Computed values

Within r²SCAN, GaZrLa (P4/nmm) is found to have a maximum ρλ over the transport axes of 33.8 ×10⁻¹⁶ Ω m².